Calculated properties

Q: What does r²SCAN give for Ag-site Cu (Cu_Ag) in monoclinic Al3AgTi2 [C2/m, no. 12] (substitution level 1/6)?
A: The substitution energy is -0.30 eV.

Task: estimate the r²SCAN result for Cu substituting for Ni (9-fold site) in Hf2TiPt2Ni2As4 [Pm] (1 in 6).
Answer: substitution energy 0.82 eV

Task: estimate the GGA-PBEsol result for Hf-site Zr (Zr_Hf) in hexagonal AlPtHf [P-62c, no. 190] (substitution level 1/12).
Answer: substitution energy -0.07 eV

Task: estimate the GGA-PBEsol result for Nb-site Hf (Hf_Nb) (4-fold site) in orthorhombic NaNb3O8 (sodium triniobate) [Pmmn, no. 59] (substitution level 1/12).
Answer: substitution energy 0.59 eV

Q: What does GGA-PBEsol give for Si-site Sn (Sn_Si) in orthorhombic magnesium silicon nitride [Pna21, no. 33] (substitution level 1/8) (remark: doubtful: the cell isn't fully relaxed)?
A: The substitution energy is 3.97 eV.

Q: What does GGA-PBEsol give for Cr substituting for Fe in Cu3FeSe4 [P-43m] (1 in 4)?
A: The substitution energy is -0.74 eV.

Q: What does r²SCAN give for P-site Sb (Sb_P) in tetragonal Al4PAs3 [I-42m, no. 121] (substitution level 1/5)?
A: The substitution energy is 1.23 eV.

Q: What does r²SCAN give for Ta-site Nb (Nb_Ta) in tetragonal TaTi2Sb [P42/mmc, no. 131] (substitution level 1/8)?
A: The substitution energy is -0.31 eV.

Q: What does r²SCAN+rVV10 give for Al-site Cr (Cr_Al) in rhombohedral AlBiO3 (substitution level 1/8) (remark: doubtful: it includes the strain energy of another functional's geometry)?
A: The substitution energy is 2.26 eV.

Q: What does rev-vdW-DF2 give for Pt-site Au (Au_Pt) (site 1 of 4) in monoclinic Ni3Pt4CoSi8 [Pm, no. 6] (substitution level 1/8) (remark: doubtful: it includes the strain energy of another functional's geometry)?
A: The substitution energy is 1.75 eV.

Q: What does SCAN+rVV10 give for Bi substituting for Sr in BaSr2AlO4F [I4/mcm] (1 in 8) (remark: doubtful: it includes the strain energy of another functional's geometry)?
A: The substitution energy is 6.79 eV.

Q: What does GGA-PBEsol give for Sn-site In (In_Sn) in tetragonal SnHgAs2 [I-42d, no. 122] (substitution level 1/8)?
A: The substitution energy is 0.09 eV.

Q: What does r²SCAN+D3(BJ) give for O-site As (As_O) in monoclinic AgNCO [P21/m, no. 11] (substitution level 1/8)?
A: The substitution energy is 1.79 eV.

Q: What does r²SCAN give for Si-site Al (Al_Si) (site 4 of 9) in orthorhombic Sn2GeSi9 [Pmm2, no. 25] (substitution level 1/36)?
A: The substitution energy is 0.56 eV.

Task: estimate the DFT-LDA result for B-site Ga (Ga_B) in cubic AgBC4N4 (silver tetracyanoborate) [P-43m, no. 215] (substitution level 1/4) (remark: doubtful: it includes the strain energy of another functional's geometry).
Answer: substitution energy 1.76 eV

Q: What does HSE give for Bi substituting for Sb in Pd6SiSb2 [P31m] (1 in 12)?
A: The substitution energy is 0.52 eV.